First-principles data

Ru6CrTi in P4/mmm, no. 123 | DFT (PBEsol) | atomic volume 13.4 A^3/atom
HgCd2MgSe4 in P3m1, no. 156 | r2SCAN meta-GGA | atomic volume 28.4 A^3/atom
Mg3ZnO4 in P-43m | PET-OMAD-S (machine-learned potential) | atomic volume 11.9 A^3/atom
Al2Co3Zr in P4/mmm, no. 123 | r2SCAN+rVV10 | atomic volume 12.7 A^3/atom